First-principles data

We ran PET-OMat-S (machine-learned potential) on MoNiCu2 in P4mm (remark: without LO-TO splitting) and found that its highest Γ-point phonon frequency is 255 1/cm.
When Sc8InS4 in I4/m is calculated with DFT (PBEsol) (remark: without LO-TO splitting), the highest Γ-point phonon frequency is 410 1/cm.
When MgTi4N5 in Immm is calculated with SevenNet-l3i5 (machine-learned potential) (remark: without LO-TO splitting), the highest Γ-point phonon frequency is 581 1/cm.
We ran DFT (PBEsol) on Zn5S2Te3 in I-4m2 (remark: without LO-TO splitting) and found that its highest Γ-point phonon frequency is 282 1/cm.